First-principles data

anatase TiO2 (space group I41/amd), Fe on Ti's site, charge -2, spin 2, about D2d symmetry, nucleus: O with 2 Ti at 1.83 to 1.91 Å and 1 Fe at 2.04 Å, 2.04 Å from the atom with the most spin, mean of 4 alike
functional: DFT-HSE06
¹⁷O Fermi contact term: -12.9 MHz
¹⁷O dipolar hyperfine coupling T (A∥ = a_iso + 2T): -1.16 MHz
nuclear quadrupole coupling constant of ¹⁷O: -0.70 MHz
ηQ: 0.06
Voronoi atomic spin population ρ: 0.038 electrons
s-orbital spin population in the atom's PAW sphere: 0.006 electrons

single Ag adatom on a pseudomorphic Ag monolayer on W(110)
functional: RPBE
remark: the same calculation in r2SCAN+rVV10 missed its lab check on metal adatoms; the clean slab's structure differs between functionals; the added element's arrangement is assumed
Ead, free-atom reference (negative for exothermic adsorption): -1.771 eV